DFT results

Compound & Space group & System & Theory & Remark & DOS near E$_F$ (about ±0.4 eV) [states/eV per atom] \\
\hline
Ni2HfGe2 & I4/mmm & neutral Ni vacancy, 25-atom cell & GGA-PBEsol & - & 0.575 \\
Ba6GaSb2 & P31m & - & OFR2 & - & 1.015 \\
Al4 B4 N7 P1 & Pm & - & r2SCAN-L & - & 0.103 \\
N4 Ta1 Ti2 Zr1 & P2/m & Bi at the Ta position (BiTa), site fraction 1/4 & r2SCAN+D3(BJ) & - & 0.389 \\
In1 Ru3 Ta2 & P4/mmm & neutral vacancy on the Ta sublattice (VTa), 24 atoms per supercell & TASK & - & 0.190 \\
B2 PdCu & Pm-3m & Pb substituting for Pd, 1 in 16 & SOGGA11 & doubtful & 0.687 \\
Cu4 Nb1 Ru1 & F$\bar{4}$3m & Pd at the Ru position (PdRu), doped with 12.5% palladium & AM05 & - & 0.572 \\
Ag1 Bi2 Cu1 In2 & F222 & - & r²SCAN & - & 0.366 \\
C2 N2 Ti3 V1 & P4/mmm & W at the vanadium position ($\mathrm{W_{V}}$), site fraction 1/4 & r²SCAN & - & 0.419 \\
Ba4Au3Zn & Pmm2 & neutral Zn vacancy, 32-atom cell & vdW-DF3-opt2 & - & 0.786 \\
Cu1 Mo1 Ni2 & P4/mmm & Al at the Ni position (AlNi), site fraction 1/16 & HISS & - & 0.424 \\
As2 In4 N1 P1 & P$\bar{4}$2m & S at the As position (SAs), site fraction 1/8 & r²SCAN & - & 0.091 \\
Nb1 Rh1 & P2/m & Cu at the Rh position (CuRh) (site 2 of 2), site fraction 1/12 & DFT-LDA & - & 0.928 \\
Pd3Se2 & R32 & neutral Se interstitial, 45-atom cell & HSE & - & 0.346 \\
Ge3 Sb2 Se3 Te3 & Cm & In at the Ge position (InGe) (site 2 of 3), site fraction 1/9 & DFT-LDA & - & 0.305 \\
Nb1 Se2 & P6$_3$/mmc & In at the Nb position (InNb) (site 2 of 2), site fraction 1/12 & HSE12 & - & 0.457 \\